Computed values

AgYTeSe [Cmm2] was studied in MACE-MPA-0 (machine-learned potential), where its elastic Debye temperature equals 205.8 K.
MoRb2Cl4Br2 [I4/mmm] was studied in r2SCAN, where its formation energy equals -1.6 eV per atom.